First-principles data

InGaZnO4 in a low-density amorphous state at 4.75 g/cm³, O atom (bonded to 2 In and 1 Ga; 3.94 Å from the defect) at interstitial H (charge +1; as a hydroxyl; nearest metals In at 2.6 Å, In at 2.6 Å, Ga at 2.8 Å, Zn at 3.4 Å and In at 3.5 Å) / LAK on r2SCAN geometries (remark: such values missed their lab check; a learned potential made the glass) / ¹⁷O NMR quadrupolar coupling parameter C_Q 4.61 MHz